Computed values

Crystal; Symmetry; System; Functional; Remark; Result
Mo2Al; I4/mmm; -; PBEsol; -; "density of states within about 0.2 eV of the Fermi energy 0.809 states/eV per atom; ⟨vF⟩ 3.359 10⁵ m/s; arithmetic mean of the Voigt and Reuss shear moduli 92.06 GPa; isotropic Young's modulus in the Voigt–Reuss–Hill (VRH) scheme 239.9 GPa; elastic constant C11 332.8 GPa; elastic constant C12 145.0 GPa"
LaCuAl2Ga; I4mm; +3% biaxial strain in the (001) plane, other dimensions held; PBEsol; -; "density of states within about 0.2 eV of the Fermi energy 0.307 states/eV per atom; energy difference ΔE with respect to the unstrained lattice 19.37 meV/atom; half-trace of the in-plane stress tensor (compression negative) 5.156 GPa"
GdGaAl3; I4mm; -; PBEsol+SOC; -; "density of states within about 0.2 eV of the Fermi energy 0.614 states/eV per atom; largest on-site spin moment 6.692 μB; largest single-atom μ_orb (magnitude) 0.135 μB"
TiTaCuC; R3m; -; PBEsol; -; "density of states within about 0.2 eV of the Fermi energy 0.508 states/eV per atom; ⟨vF⟩ 2.459 10⁵ m/s; arithmetic mean of the Voigt and Reuss shear moduli 45.67 GPa; isotropic Young's modulus in the Voigt–Reuss–Hill (VRH) scheme 126.0 GPa; elastic constant C11 318.4 GPa; elastic constant C12 122.3 GPa"
Au8Sn; I4/mmm; -; PBEsol; doubtful; density of states within about 0.2 eV of the Fermi energy 0.293 states/eV per atom
Hf2WAl3; R-3m; +3% uniaxial strain along [0001], other dimensions held; r2SCAN+SOC; -; "density of states within about 0.2 eV of the Fermi energy 0.584 states/eV per atom; energy difference ΔE with respect to the unstrained lattice 13.36 meV/atom; uniaxial stress (+ tensile, − compressive) 7.963 GPa"
Ta5Mo; C2/m; on the lattice of V5Mo; r2SCAN; -; density of states within about 0.2 eV of the Fermi energy 0.815 states/eV per atom
Zn3Mg; P63/mmc; -; PBEsol; -; density of states within about 0.2 eV of the Fermi energy 0.241 states/eV per atom
LaCuP; I41md; -; HSE12s; -; density of states within about 0.2 eV of the Fermi energy 0.574 states/eV per atom
Hf2GaC; P6_3/mmc; -; r2SCAN-L; -; density of states within about 0.2 eV of the Fermi energy 0.289 states/eV per atom
In3Ga2N4As; R3m; -; HSE06; -; density of states within about 0.2 eV of the Fermi energy 0.053 states/eV per atom
ordered HfS1.5Te0.5; P3m1; -; TPSS; -; density of states within about 0.2 eV of the Fermi energy 0.230 states/eV per atom
Sc3S4; I4/mmm; -0.8% biaxial strain in the (100) plane; HSE06; -; "density of states within about 0.2 eV of the Fermi energy 0.214 states/eV per atom; energy difference ΔE with respect to the unstrained lattice 1.815 meV/atom; half-trace of the in-plane stress tensor (compression negative) -1.916 GPa"
Y3InO; Pm-3m; -; mBEEF; -; density of states within about 0.2 eV of the Fermi energy 0.613 states/eV per atom
CaAg4Sb2; R-3m; -; mBEEF; -; density of states within about 0.2 eV of the Fermi energy 0.111 states/eV per atom
Hf4CO3; Pm-3m; -; PBEsol; -; "density of states within about 0.2 eV of the Fermi energy 0.435 states/eV per atom; arithmetic mean of the Voigt and Reuss shear moduli 80.14 GPa; isotropic Young's modulus in the Voigt–Reuss–Hill (VRH) scheme 215.3 GPa; elastic constant C11 482.6 GPa; elastic constant C12 101.9 GPa; elastic constant C44 40.88 GPa"
LaRhP; I4_1md; -0.8% uniaxial strain along [110]; MN12-L; -; density of states within about 0.2 eV of the Fermi energy 0.496 states/eV per atom
Y2ScIn2; Immm; -; LAK; -; density of states within about 0.2 eV of the Fermi energy 0.960 states/eV per atom
ordered In0.75Al0.25; Cmmm; -; optPBE-vdW; -; density of states within about 0.2 eV of the Fermi energy 0.461 states/eV per atom
TiW2Ga; P4/mmm; -; vdW-DF-cx; -; "density of states within about 0.2 eV of the Fermi energy 0.511 states/eV per atom; ⟨vF⟩ 4.990 10⁵ m/s"
Hf4AuSiC2; P-6m2; -; HSE06; -; density of states within about 0.2 eV of the Fermi energy 0.398 states/eV per atom
Rh2CuGe; Fm-3m; -; mBEEF; -; "density of states within about 0.2 eV of the Fermi energy 0.356 states/eV per atom; ⟨vF⟩ 5.710 10⁵ m/s"
Ti6GaAs2; P-62m; -; PBEsol; -; "density of states within about 0.2 eV of the Fermi energy 0.422 states/eV per atom; arithmetic mean of the Voigt and Reuss shear moduli 76.95 GPa; isotropic Young's modulus in the Voigt–Reuss–Hill (VRH) scheme 195.9 GPa; elastic constant C11 256.6 GPa; elastic constant C12 102.8 GPa; elastic constant C13 97.78 GPa"
Ag5Li; Pmmm; -; LDA; -; density of states within about 0.2 eV of the Fermi energy 0.250 states/eV per atom